Calculated properties

compound	system	method	remark	oxygen-17 quadrupolar coupling C_Q [MHz]
non-crystalline InGaZnO4	O atom (bonded to 2 In, 1 Ga and 1 Zn; 3.11 Å from the defect) at an O vacancy holding one H (charge +1; as H on metal; the missing O was bonded to 1 In, 1 Ga and 1 Zn; nearest metals Zn at 1.9 Å, Ga at 2.0 Å, In at 2.2 Å, Ga at 2.6 Å and Ga at 2.9 Å)	HSE06 on r²SCAN geometries	such values missed their lab check; a learned potential made the glass	-1.77